DFT results

| crystal | case | method | remark | C_Q(¹⁷O) [MHz] |
|---|---|---|---|---|
| amorphous phase of InGaZnO$_{4}$ (3 K/ps quench) | O atom (bonded to 1 Ga and 3 Zn; 3.99 Å from the defect) at an O vacancy holding two H (charge +2; as one H on metal and a hydroxyl; the missing O was bonded to 2 In, 1 Ga and 1 Zn; nearest metals Ga at 1.9 Å, Zn at 2.1 Å, In at 2.3 Å, In at 2.5 Å and Zn at 3.3 Å) | LAK on r2SCAN geometries | such values missed their lab check; a learned potential made the glass | 2.15 |